Calculated properties

Q: What does DD-PBE0 on HSE06 geometries give for the (F(i) + Ca(Ga)) complex in wurtzite GaN (P6_3mc) (charge -1, spin 1/2, about C1 symmetry, nucleus: Ga with 4 N at 1.93 to 1.97 Å, 1.97 Å from the atom with the most spin) (remark: the isotropic part lacks core polarization)?
A: The ⁶⁹Ga isotropic hyperfine coupling is -73.1 MHz and the dipolar hyperfine coupling T(⁶⁹Ga) (A∥ = A_iso + 2T) is -1.89 MHz.